MnTi₂S₆ (space group C2/m, No. 12) by rVV10 => net spin moment 0.33 μB/atom
Co₄NbTi₅(1 1 0) surface (space group P4/mmm, No. 123), t_film = 4.2 Å by optB88-vdW => net spin moment 0.00 μB/atom